First-principles data

According to r2SCAN on HSE06 geometries, a Si dopant on an Al site adjacent to an Y dopant on an Al site in wurtzite AlN (charge 0, spin 1/2, about C1 symmetry, nucleus: Al with 4 N at 1.88 to 1.90 Å, 3.12 Å from the atom with the most spin) (remark: the isotropic part lacks core polarization) has an isotropic ²⁷Al HFCC of 58.1 MHz and a ²⁷Al dipolar hyperfine coupling b (A∥ = a_iso + 2b) of 2.61 MHz.
According to DD-PBE0 + transition-state theory with r2SCAN prefactors, an interstitial N2 molecule in amorphous Ga-Zn oxide (Ga:Zn = 1:1) (mean over sites beside voids) (remark: a learned potential made the glass; not checked against measurements; a lower hop is often missed; one hop doesn't show how mobile it is) has a log10 k for the minimum-barrier hop of N₂ to a new site (k in s⁻¹), q = 0, at 100 °C of -8.8, a log10 k for the minimum-barrier hop of N₂ to a new site (k in s⁻¹), q = 0, at 250 °C of -2.8 and a log10 k for the minimum-barrier hop of N₂ to a new site (k in s⁻¹), q = 0, at 400 °C of 0.5.